DD-RSH-CAM gives Nd on Ag's site in KAgO in I4/mmm (remark: further charges may be stable; 4f levels left out) a transition level above valence band (+2/+1) of 2.41 eV, a transition level below conduction band (+2/+1) of 1.84 eV, a transition level above valence band (+1/0) of 3.33 eV and a transition level below conduction band (+1/0) of 0.92 eV.